Computed values

r2SCAN meta-GGA run on La3Os (space group R-3c) finished: magnetization M = 0.0 μB/atom